We ran DFT-r2SCAN on an O atom (bonded to 3 Ga; 2.82 Å from the defect) at an O vacancy holding one H (charge -1; as H on metal; the missing O was bonded to 3 In and 1 Ga; nearest metals Ga at 1.9 Å, In at 2.6 Å, In at 2.7 Å, In at 3.1 Å and Ga at 3.2 Å) in low-density amorphous InGaZnO₄ (5.53 g/cm³) (remark: not checked against measurements; a learned potential made the glass; metals trap two of the electrons, and in HSE06 such forms are almost never as stable as charge +1; includes a lasting rearrangement of the glass; without the cell's charged background, about 0.2 eV higher per unit of positive charge; with the core hole its sign may differ) and found that its initial-state O 1s core-level binding energy shift relative to the O average in the defect-free film is 0.22 eV and its O 1s binding energy shift without final-state effects, relative to the same atom in the absence of the defect is 0.07 eV.